## tetragonal TlInTe2
r²SCANh results
energy of formation: -0.53 eV/atom

## monoclinic ZnC4N2H14Cl4 (P2_1/c)
r²SCAN+D4 results
energy of formation: -0.53 eV/atom

## orthorhombic MgSiO3 (Pbcn)
r²SCAN results
energy of formation: -3.06 eV/atom
measured: formation enthalpy = -3087.9 kJ/mol for Mg2Si2O6 (protoenstatite, 298 K)

## HfNb8Mo7O32 (Fmm2)
r²SCAN+U results
energy of formation: -2.68 eV/atom

## Dy4Cu3Ga (R-3m)
r²SCAN results
energy of formation: -0.36 eV/atom

## triclinic (H3O)4HfOsF12 (P-1)
r²SCAN+rVV10 results
energy of formation: -1.90 eV/atom

## MnP-type ZrTe (Pnma)
r²SCAN+rVV10 results
energy of formation: -1.04 eV/atom

## PbSi4Te4Se (R3m)
vdW-DF-cx results
energy of formation: 0.04 eV/atom

## CrTaO4 (I41md)
r²SCAN results
energy of formation: -2.83 eV/atom

## monoclinic tantalum indium tin sulfide TaIn31Sn16S16 (P2), spin-paired calculation
r²SCAN+rVV10 results
energy of formation: -0.25 eV/atom

## rhombohedral Y8CN3 (R-3m)
r²SCAN+rVV10 results
energy of formation: -1.07 eV/atom

## monoclinic Nb2Se2S (P2_1/m)
r²SCAN results
energy of formation: -1.10 eV/atom

## LuGe2 (Cmcm)
r²SCAN results
energy of formation: -0.59 eV/atom

## orthorhombic holmium palladium antimonide Ho5PdSb2 (Pnma)
r²SCAN+rVV10 results
energy of formation: -0.98 eV/atom

## alpha-GaPO4
r²SCAN results
energy of formation: -2.31 eV/atom
measured: formation enthalpy = -1413 kJ/mol (trigonal)

## monoclinic potassium titanium sulfide K2TiS3 (C2/c)
r²SCAN results
energy of formation: -1.60 eV/atom